First-principles data

NaV(HPO4)2 (space group C2/c) by HSE06 hybrid DFT -> sizes of the largest moments within atomic spheres (V) 1.55 μB
Ba3BiSc2O9 (space group P-3m1) by HSE06 hybrid DFT -> sizes of the largest moments within atomic spheres (O) 0.30 μB
K2AgCeCl8 (space group P-1) by HSE06 hybrid DFT -> sizes of the largest moments within atomic spheres (Ag) 0.41 μB, sizes of the largest moments within atomic spheres (Cl) 0.13 μB
La6SnO12 (space group P-1) by HSE06 hybrid DFT -> sizes of the largest moments within atomic spheres (O) 0.47 μB
Ba6RhSe2I3 (space group C2/m) by HSE06 hybrid DFT -> sizes of the largest moments within atomic spheres (Rh) 0.14 μB
AlMo4Te4Se4 (space group F-43m) by HSE06 hybrid DFT -> sizes of the largest moments within atomic spheres (Mo) 0.25 μB
Zn2NiV3O8 (space group C2) by HSE06 hybrid DFT -> sizes of the largest moments within atomic spheres (Ni) 1.69 μB, sizes of the largest moments within atomic spheres (V) 1.48 μB
Sc7PS5 (space group Cmcm) by HSE06 hybrid DFT -> sizes of the largest moments within atomic spheres (Sc) 0.14 μB
C6H14CuO8 (space group P21/c) by HSE06 hybrid DFT -> sizes of the largest moments within atomic spheres (Cu) 0.79 μB
Cu2U3O8(CO3)2(OH)2·4H2O (space group P-1) by HSE06 hybrid DFT -> sizes of the largest moments within atomic spheres (Cu) 0.78 μB
MnCrSb2O8 (space group Cmmm) by HSE06 hybrid DFT -> sizes of the largest moments within atomic spheres (Mn) 3.38 μB, sizes of the largest moments within atomic spheres (Cr) 2.45 μB
In3CrO6 (space group P21/c) by HSE06 hybrid DFT -> sizes of the largest moments within atomic spheres (Cr) 2.44 μB
Sr2RhF8 (space group C2/m) by HSE06 hybrid DFT -> sizes of the largest moments within atomic spheres (Rh) 0.60 μB
CoPtIrO6 (space group P-31c) by HSE06 hybrid DFT -> sizes of the largest moments within atomic spheres (Co) 2.58 μB, sizes of the largest moments within atomic spheres (Ir) 1.08 μB, sizes of the largest moments within atomic spheres (O) 0.17 μB
Ba2CeSbO6 (space group C2/m) by HSE06 hybrid DFT -> sizes of the largest moments within atomic spheres (Ce) 0.93 μB
CrSnMoO6 (space group P42nm) by HSE06 hybrid DFT -> sizes of the largest moments within atomic spheres (Cr) 2.47 μB, sizes of the largest moments within atomic spheres (Mo) 0.58 μB